First-principles data

optB88-vdW predicts that Y5Pt2Ag (space group I4/mcm) has a near-Fermi-level density of states (DOS, window half-width ≈ 0.4 eV) of 1.071 states/eV per atom.